Computed values

| Compound | Theory | Remark | Result |
|---|---|---|---|
| amorphous Ta51Ti32Hf17 oxide | r2SCAN meta-GGA | a learned potential made the glass | static dielectric constant ε_0 20.0 |
| amorphous Ge50Si11Sn9S30 | r²SCAN+rVV10 | a learned potential made the glass | mass density 4.225 g/cm³; tensile modulus 59.7 GPa; average CN 3.41; mean bond distance 2.436 angstrom; formation energy E_f -0.108 eV atom⁻¹ |
| amorphous C35B30N27Si8 at 2.542 g/cm³ | r²SCAN+rVV10 | a learned potential made the glass | tensile modulus 255 GPa; average CN 3.26; mean bond distance 1.554 angstrom; formation energy E_f -0.228 eV atom⁻¹; pressure P 1.9 GPa |
| amorphous Si0.91Al0.09O1.235N0.48 | r²SCAN with HSE06's shift | a learned potential made the glass | calculated Tauc gap 5.87 eV; index of refraction (n) for 633 nm light 1.652 |
| amorphous Ni62B38 | r2SCAN meta-GGA | a learned potential made the glass | mass density 7.662 g/cm³; average CN 11.3; mean bond distance 2.292 angstrom; formation energy E_f -0.165 eV atom⁻¹ |
| amorphous 18.3Ta2O5-36.7TiO2-20.1SiO2-24.9TeO2 (mol%) | r2SCAN meta-GGA | a learned potential made the glass | static dielectric constant ε_0 17.3 |
| amorphous HfO1.15N0.567 | r2SCAN meta-GGA | a learned potential made the glass | static dielectric constant ε_0 23.7 |
| amorphous Si50La29Ti16Y5 oxide | r2SCAN meta-GGA | a learned potential made the glass | static dielectric constant ε_0 12.2 |